An O atom (bonded to 2 Ga and 1 Zn; 2.73 Å from the defect) at an O vacancy with one H 2.5 Å away (charge -1; as H on metal; the missing O was bonded to 2 In, 1 Ga and 1 Zn; the metals nearest to the vacant site are In at 1.8 Å, In at 1.9 Å, Ga at 2.3 Å, Zn at 2.5 Å and Zn at 3.7 Å) in amorphous In-Ga-Zn oxide (In:Ga:Zn = 1:3:2) was studied in HSE06 on r²SCAN geometries (remark: such values missed their lab check; a learned potential made the glass; metals trap two of the electrons, and in HSE06 such forms are almost never as stable as charge +1), where its oxygen-17 quadrupolar coupling C_Q equals -3.56 MHz.
The Mg–Al complex (Mg_{Si}–Al_{Si}) in 4H-carborundum (lowest-energy configuration for each charge state) was studied in DD-r²SCAN (remark: the spin is unsure; not checked against measurements), where its transition level ε(-1/0) measured from the VBM equals 0.86 eV, its d(ET − EV)/dp, 0/-1 level equals 1 meV/GPa and its rate of change with pressure of EC − ET for the (0/-1) level equals 2 meV/GPa.
The reaction HfH* + 3 F* → Hf vacancy + HfHF3(g) at a top Hf atom (originally bonded to 6 F; already out on the surface, 6.3 Å from its lattice site) on fluorinated monoclinic HfO2(-111) surface at a F coverage of 18.3 nm⁻² (reconstructed surface, 1.31 nm² cell) was studied in RPBE//r²SCAN+rVV10 (remark: not checked against measurements; the surface has many rebuilt forms, and lower ones may exist; the surface is metastable, as it has a lower form), where its energy cost of releasing the etch product from the surface into the gas phase equals 0.08 eV.
Within TASK, near-interface C_O in an a-SiO2/a-InGaZnO4 stack (z = 2.5 Å into amorphous InGaZnO4, with z = 0 at interface 2) (remark: one site in one model; a metastable level in HSE06; the glass itself may hold the carrier; includes a wider rearrangement of the stack; an unsure charge correction; the same calculation in HSE06 missed its lab check) is found to have a +5/+4 CTL referenced to the VBM of amorphous InGaZnO4 of 0.06 eV.
Within DFT-r2SCAN, a Co atom occupying a Ta lattice site in B-ditantalum pentoxide (remark: this charge state isn't settled) is found to have a Q_Bader(Co), q = +3 of 1.77 e, a Q_Bader(Co), q = -1 of 1.85 e, a Q_Bader(Co), q = -2 of 1.73 e and a Q_Bader(Co), q = -4 of 1.29 e.
wurtzite GaN with 8.33% Zn and 8.33% Ge on the cation sublattice (0 GPa, one Ga40Zn4Ge4N48 quasirandom supercell, spatially uniform +P to −P switching through P6_3/mmc) was studied in DFT-PBEsol (remark: the same calculation in r2SCAN+rVV10 missed its lab check; real films switch at far lower fields), where its Ec,int from the path's maximum slope, forward direction equals 37.6 MV/cm and its backward intrinsic coercive field (maximum-slope estimate from the switching path) equals 38.0 MV/cm.
Within r²SCAN ΔSCF on r²SCAN+rVV10 geometries, an O atom (bonded to Mo; accepting an H bond from O) of intact adsorbed MoO2Cl2 on hydroxylated monoclinic HfO2(001) surface (7.6 bridging OH/nm²) (θ = 0.95 nm⁻²) (remark: its lab check passed, but had no case like this) is found to have a BE(O 1s) relative to E_vac of the surface prior to adsorption (single-line experimental calibration) of 536.55 eV, an O 1s binding energy shift relative to the substrate peak of 1.25 eV, an initial-state contribution to the O 1s core-level shift relative to the substrate peak of 1.56 eV and a core-hole screening contribution to the O 1s BE shift relative to the substrate signal of -0.31 eV.
One impact of a neutral 25 eV H atom on single-layer WS2 nanosheet (perpendicular impact aimed 0.49 Å off the topmost S and 1.42 Å off W 1.6 Å under the top, slab held at 0 K, depths counted downward from the highest host atom, negative above it) was studied in r²SCAN molecular dynamics (remark: the pseudopotentials make the closest collision's repulsion too low; one trajectory, not a mean), where its projectile kinetic energy at 0.1 fs equals 25.03 eV, its projectile kinetic energy at 1 fs equals 25.04 eV, its projectile kinetic energy at 2 fs equals 25.04 eV, its projectile kinetic energy at 2.9 fs equals 24.33 eV, its projectile kinetic energy at 4.1 fs equals 12.16 eV and its projectile kinetic energy at 5.2 fs equals 23.11 eV.
Within DD-PBE0 on HSE06 geometries, Te on Si's site next to Te on Si's site in diamond cubic Si in Fd-3m (charge +1, spin 1/2, about C3v symmetry) (remark: probably depends on the cell's size) is found to have a total net spin on silicon atoms of 0.95 electrons and a total net spin on tellurium atoms of 0.04 electrons.
Within DFT-HSE06, a near-interface V_Si at SiO2/relaxed Si0.5Ge0.5(001) (1.8 Å into the Si0.5Ge0.5 from interface 2, at a site bonded to 1 Ge + 1 O + 2 Si) (remark: one site in one model; not converged with the cell's size; this method missed its lab check) is found to have a vertical charge transition level above the Si0.5Ge0.5 VBM (charge -1 → -2) of 0.83 eV, an E(q = -2, geometry of q = -1) − E(q = -2, relaxed geometry) of 0.14 eV, a vertical charge transition level above the Si0.5Ge0.5 VBM (charge -2 → -1) of 0.49 eV, an E(q = -1, geometry of q = -2) − E(q = -1, relaxed geometry) of 0.20 eV and a ΔQ (-1/-2) of 4.0 amu^½ Å.
single Re atom on free-standing monolayer 1H-TaS2 with one S of the top layer substituted by O (relaxed adsorption configuration, approached from below) was studied in rev-vdW-DF2, where its Bader partial charge of rhenium equals 0.49 e, its site-projected moment of Re (Hirshfeld scheme) equals 0.00 μB, its net spin magnetization equals 0.0 μB, its closest Re–S distance equals 2.25 Å and its closest Re–Ta distance equals 2.37 Å.
Mn migration by the interstitial mechanism in Mo3Si in Pm-3n was studied in DFT-r2SCAN, where its Bader charge on Mn at the saddle point equals -0.45 e, its transition-state manganese magnetic moment equals 1.07 μB, its V_rel (saddle point) equals 18.8 Å³, its closest Mn-Mo contact in the saddle-point configuration equals 2.06 Å and its closest Mn-Si contact in the saddle-point configuration equals 2.11 Å.
Within LAK on r²SCAN geometries, a Zn atom (neighbours O at 1.88, 1.89 and 1.93 Å; nearest metal Ga at 3.07 Å; 2.64 Å from the defect) at an O vacancy (charge +2; the missing O was bonded to 1 In, 1 Ga and 1 Zn; nearest metals Ga at 2.4 Å, In at 2.5 Å, Zn at 2.6 Å, Ga at 2.8 Å and Zn at 3.3 Å) in low-density a-InGaZnO4 model with ρ = 5.24 g·cm⁻³ (remark: such values missed their lab check; a learned potential made the glass) is found to have an electric quadrupole interaction constant C_Q(⁶⁷Zn) of 56.8 MHz and a ηQ of 0.13.
The vacancy–N complex (V_{O}–N_{O}) in α-aluminum(III) oxide in R-3c, #167 (total magnetization (μB): 0 for q = +1, 1 for q = 0) was studied in DFT-HSE06, where its transition level ε(0/+1) measured from the VBM equals 4.10 eV and its transition level ε(0/+1) measured down from the CBM equals 4.02 eV.
near-interface O vacancy in SiO2/Si(111) (at a depth of 4.5 Å in amorphous SiO2 from interface 1, 2-fold coordinated by Si) was studied in DFT-r2SCAN (remark: one site in one model; shallow levels aren't counted), where its charge state of lowest formation energy over the whole Si band gap equals 0.00 e.
Within r²SCAN molecular dynamics, the recoil ejection of AlF from the surface of initially bare Al(110), then modified (added F: 1.1 per nm²) (kick along the outward normal to the group AlF as a whole, which has 7 Al-Al bonds to the surface and whose Al lies 1.68 Å below the highest atom, 0.90 nm² cell at 0 K, one trajectory after a recoil of 2.492 eV) is found to have a vertical displacement of AlF at 16.52 fs of 0.52 Å, a vertical displacement of AlF at 35.39 fs of 1.04 Å, a vertical displacement of AlF at 58.28 fs of 1.56 Å, a vertical displacement of AlF at 84.43 fs of 2.03 Å and a vertical displacement of AlF at 120.39 fs of 2.53 Å.